Within optB88-vdW//rev-vdW-DF2, the reaction cyclo[C(CH2CH3)CH2CH2CH2CH]* → cyclo[C(CH2CH3)CH2CH2CHCH]* + H* on Ru(10-11) (remark: not checked against measurements) is found to have a reaction energy at infinite separation of the adsorbed species of -0.47 eV.

Off-center Cl on the Al site in Sc-Al compound ScAl (Pm-3m) was studied in LAK + defect scattering theory (remark: not checked against measurements), where its residual resistivity per atomic percent in the dilute limit equals 21.2 μΩ cm per at.%.

Interstitial Cu in α-Al2O3 (R-3c) (charge +2, spin 1/2, about Ci symmetry, nucleus: Al with 6 O at 1.82 to 2.07 Å, 3.7 Å from the atom with the most spin, mean of 4 alike) was studied in r²SCAN on HSE06 geometries (remark: the isotropic part lacks core polarization), where its isotropic component of the aluminum-27 hyperfine interaction equals 2.04 MHz and its b(²⁷Al) = (A∥ − A_iso)/2 equals 0.78 MHz.

CF3C(O)2CHC(O)O(a) → CF3C(O)O(a) + CHC(O)O(a) on the copper (111) surface was studied in RPBE//rev-vdW-DF2, where its energy barrier for the surface reaction from the adsorbed initial state equals 0.48 eV.

a free-standing (101) film of 8 cation layers cut from polar orthorhombic (Pca21) HfO2 (polar axis c, with 2 × (OH⁻ added on the positive face and H⁺ added on the negative face) per 36 Å² cell) was studied in r²SCAN+rVV10 (remark: not checked against measurements), where its interlayer relaxation between cation layers 7 and 8 relative to the bulk (numbered from the positive polar surface) equals -6.9 %.

Within B3LYP-D4/C-PCM, the fourth transition state in the aqueous cleavage of the Si-N bond of SiF3-NH2 (a cluster model of silicon nitride) by HF (3 further explicit waters, etchant at 1 mol/L, associative path; at this point: Si-N breaks and 3 H transfers) is found to have a d(Si–N) for the bond to the leaving group of 2.785 Å and an unsigned wavenumber of the imaginary mode of 179 cm-1.

Vacancy-assisted Cu migration in Ir (Fm-3m) (substitutional on the Ir site, paired with V_Ir) was studied in DFT (r2SCAN), where its Bader charge on Cu in the most stable configuration equals 0.38 e, its μ(Cu) in the lowest-energy state equals 0.0 Bohr magnetons, its relaxation volume Ω_rel of the lowest-energy state equals -7.2 Å3 and its shortest Cu-Ir distance in the lowest-energy state equals 2.71 Å.

Within DFT (r2SCAN), Ga2O3 (gallium oxide) (C2/m) (β-gallia-type structure, axes b < c < a, β = 104°, in hydrostatic tension) (remark: past the peak, where the crystal may have given way; past the first instability in r2SCAN) is found to have an energy change ΔE from the unstrained state at 5% average linear strain of 90.4 meV/atom.